First-principles data

reaction Ru(Me-amd)2(CO)2* → Ru(CH3NC(CH3)NCH2)(Me-amd)(CO)2* + H* on Ru(0001) precovered with 23.9 B per nm², 1.59 nm² cell, Me-amd: N,N'-dimethylacetamidinate
functional: r2SCAN+rVV10//rev-vdW-DF2
remark: the same calculation in rev-vdW-DF2 missed its lab check on clean surfaces' barriers; the saddle has no imaginary mode on a rigid slab; the surface itself rearranges; the search may have missed a lower arrangement of the layer; the clean surface was searched harder than the layer; it binds differently on the clean surface
energy of the transition state less that on the clean surface, both relative to the gas: 2.78 eV